r2SCAN+rVV10 predicts that 4H-SiC(0001), with one H on each top Si atom, after replacing 1.0 H per nm² by F (0.98 nm² surface cell) (remark: from a provisional projection; on the hexagonally stacked one of this polytype's two terraces) has an average Si-C back-bond ICOHP before surface modification (bonds that stay intact, surface Si that receives 1 added F) of -7.02 eV and a post-modification mean ICOHP of surviving back bonds to C at surface Si bonded to 1 added F of -7.42 eV.